- GaAl2B2N5 [Imm2]: DFT (PBEsol) G_Hill 161.7 GPa, VRH Young's modulus 398.8 GPa, Hill-averaged Poisson ratio 0.234, estimated Vickers hardness (empirical correlation) 24.41 GPa, vL (polycrystal) 10.58 km/s
- Cd₄SSe₂Te [P3m1]: PET-OMat-S (machine-learned potential) G_Hill 15.40 GPa, VRH Young's modulus 41.29 GPa, elastic constant C11 64.33 GPa, elastic constant C12 34.86 GPa, elastic constant C13 29.17 GPa, elastic constant C33 73.29 GPa